DFT results

## WMoSi4 (#67), -1% (010) biaxial strain
PBEsol results
maximum first-shell bond length around tungsten: 2.627 Å
strain along the (010) plane normal: 0.392 %

## TaMo2WAs6 (#8), uniaxially strained by +3% along [010]
PBEsol results
maximum first-shell bond length around tungsten: 2.569 Å
average strain perpendicular to the loading direction: -0.875 %

## VWC2 (#25)
r2SCAN results
maximum first-shell bond length around tungsten: 2.178 Å

## WMoO6 (#25)
PBEsol results
maximum first-shell bond length around tungsten: 1.900 Å

## Re2WTiTe8 (#6), under 0.5 GPa
PBE+D3(BJ) results
maximum first-shell bond length around tungsten: 2.891 Å
dilatation ΔV/V: -1.019 %

## W3O8 (#65), -0.75% (001) biaxial strain
PBE results
maximum first-shell bond length around tungsten: 2.121 Å
strain along the (001) plane normal: 0.077 %

## W3MoSe8 (#25), uniaxially strained by +1.2% along [010]
PBE+D3(BJ) results
maximum first-shell bond length around tungsten: 2.535 Å
average strain perpendicular to the loading direction: -0.059 %

## Ti2WSi2Ge4 (C2), +2.4% uniaxial strain along [010]
r2SCAN results
maximum first-shell bond length around tungsten: 2.879 Å
average strain perpendicular to the loading direction: -0.357 %